DFT results

low-quartz SiO2(0001) with 9.7 geminal silanols per nm², reaction O-H* + Si2Cl6 → O-Si(SiCl3)Cl2* + HCl (first ligand exchange; SiCl3 = trichlorosilyl), in-plane supercell area 1.44 nm² by ωB97M-V//r2SCAN+rVV10 (remark: r2SCAN+rVV10 missed its lab check on barriers; a higher saddle may lie on the way; the saddle covers only part of the step) -> activation barrier (from the adsorbed state) 0.98 eV, transition-state energy (relative to the separated reactants) 0.39 eV, reverse barrier (from the adsorbed products) 0.99 eV, overall barrier (largest rise from any state to a later one, desorption included) 0.98 eV
hydrogen-terminated silicon (111) with one Si-H bond per top-layer atom, etch step (*Si)2SiI2 + HI(g) → (*Si)SiI3 + *SiH (HI breaking the Si-Si back bond; once the site has reacted with 1 HI), A_cell = 1.15 nm² by RPBE//r2SCAN+rVV10 (remark: r2SCAN+rVV10 missed its lab check on barriers; a higher saddle may lie on the way; other bonds change too) -> activation barrier (from the adsorbed state) 2.00 eV, transition-state energy (relative to the separated reactants) 2.05 eV, reverse barrier (from an intermediate) 1.04 eV, overall barrier (largest rise from any state to a later one) 2.05 eV
beta-Si3N4 (0001) surface, 6.0 NH2/nm² + 6.0 NH/nm², reaction N-H* + Mn(iPr-amd)2 → N-Mn(iPr-amd)* + HiPr-amd (first ligand exchange; iPr-amd = N,N'-diisopropylacetamidinato), in-plane supercell area 1.50 nm² by rev-vdW-DF2//r2SCAN+rVV10 (remark: r2SCAN+rVV10 missed its lab check on barriers; a higher saddle may lie on the way) -> activation barrier (from the adsorbed state) 0.47 eV, transition-state energy (relative to the separated reactants) -0.23 eV, reverse barrier (from the adsorbed products) 0.18 eV, overall barrier (largest rise from any state to a later one, desorption included) 1.05 eV
H-terminated Ge(100)-(2×1) with one H per dimer atom, reaction Ge-H* + ZrCl4 → Ge-Cl* + ZrHCl3 (ligand's swap with surface hydrogen), in-plane supercell area 1.28 nm² by r2SCAN+rVV10 (remark: not checked against measurements) -> activation barrier (from the adsorbed state) 1.22 eV, transition-state energy (relative to the separated reactants) 0.65 eV, reverse barrier (from the adsorbed products) 0.13 eV, overall barrier (largest rise from any state to a later one, desorption included) 1.95 eV